Calculated properties

- the reaction CH3CH(CH3)NH* → CH3CH(CH3)N* + H* on Al/Cu-terminated θ-CuAl2(101): RPBE//rev-vdW-DF2 (remark: not checked against measurements) reaction energy with each species adsorbed separately 0.12 eV